Computed values

- TiN(111)/t-Hf$_{0.5}$Zr$_{0.5}$O$_2$(100)/TiN(111) capacitor (P42/nmc film, N-terminated electrodes) under short-circuit boundary conditions, 8 cation planes thick, ordered alloy, clamped to the polar phase's lattice, pseudocubic indices, fourfold axis in the plane along the polar phase's long axis, rock-salt TiN strained to fit the film, abrupt single-domain model, at the narrower of its two interfaces: r2SCAN+rVV10 (remark: not checked against measurements; the film didn't stay uniform, so its phase and any polarization are only the starting ones; an electrode reconstructed; the film reconstructed here) interfacial O–Ti contact density (O in the film, Ti in the electrode) 8.8 per nm², d$_{min}$(O_film–Ti_electrode) 2.05 angstrom, mean interfacial bond length between film O and electrode Ti 2.14 angstrom, interfacial Hf–N contact density (Hf in the film, N in the electrode) 3.8 per nm², d$_{min}$(Hf_film–N_electrode) 2.21 angstrom, mean interfacial bond length between film Hf and electrode N 2.27 angstrom